{"compound": "tantalum nitride (TaN)", "space_group": "P-6m2", "system": "(01-12) surface, WC-type structure, 16.3 Å slab, cut between atomic planes 0.42 Å apart, with N outermost on one side and Ta on the other, reconstructed in a cell of 2.94 × 11.69 Å, on the side cut with Ta outermost, for the Ta atom 2.41 Å below the outermost atom", "method": "DFT-r2SCAN", "remark": "r2SCAN probably overstates the clean faces' magnetism", "Bader charge [e]": 1.66, "shortest Ta-N distance [Å]": 2.174, "atomic magnetic moment [μB]": 0.01}